First-principles data

| crystal | space group | system | method | remark | result |
|---|---|---|---|---|---|
| trigonal SnPdY | P31m | Sn_{Pd}× defect (next to 3 Sn and 6 Y), 27-atom cell, from the pure elements | DFT (PBEsol) | - | formation energy E_f 1.58 eV |
| cubic Co₆Zr₂B | Fm3̄m | V_{Zr}× defect, 36-atom cell, from the pure elements | r2SCAN+rVV10 | doubtful: it includes the strain energy of another functional's geometry | formation energy E_f 4.91 eV |
| monoclinic Sn₃HfS₄Se₂Te₂ | Cm | - | r2SCAN+D3(BJ) | - | average bond length from Hf to its 6 closest atoms 2.696 Å; average bond length from Sn to its 6 closest atoms 2.706 Å |
| tetragonal VRbN₂ | I4̄2d | - | MACE-MPA-0 (machine-learned potential) | - | volume per atom 17.3 Å3/atom |
| lanarkite-type MoPb₂O₅ | - | H_{O} defect (site 3 of 4), 1 in 20 | DFT-LDA | doubtful: differences from other cells or methods may come from unequal k-meshes, smearings or other settings | maximum local spin moment 0.745 μ_B |
| tetragonal Zn₂IrMg | I4̄m2 | Ag_{Mg} defect, 1 in 9 | DFT (PBEsol) | - | average DOS within approximately ±0.4 eV of the Fermi level 0.376 states/eV per atom |
| monoclinic Pt₂RhGe₄(010) surface | C2/m | 6.7 Å film | r2SCAN meta-GGA | - | average DOS within approximately ±0.2 eV of the Fermi level 0.436 states/eV per atom |
| cubic RuO₂ | Pa3̄ | - | DFT-LDA | - | average DOS within approximately ±0.4 eV of the Fermi level 0.550 states/eV per atom |